DFT results

1. Nd4Sb3 (I-43d): r2SCAN+rVV10 shear modulus 33 GPa, modulus of elasticity in tension 86 GPa
2. HgMg2Te3 (Cc): r2SCAN+rVV10 shear modulus 13 GPa, modulus of elasticity in tension 35 GPa
3. 1T-PtS2 (P-3m1): r2SCAN+rVV10 shear modulus 35 GPa, modulus of elasticity in tension 86 GPa
4. Ho2MgSn2 (P4/mbm): r2SCAN+rVV10 shear modulus 49 GPa, modulus of elasticity in tension 120 GPa